Computed values

When an aluminum-on-gallium substitution (Al_Ga) in Mg₂Pt₃Ga₂ in R3̄m (1 out of 14) is calculated with PET-OMat-S (machine-learned potential), the substitution energy is -0.71 eV.
When a sulfur-on-tellurium substitution (S_Te) in Sc₄CuTe in P2₁/m (1 out of 4) is calculated with HSE06 hybrid DFT, the substitution energy is -0.51 eV.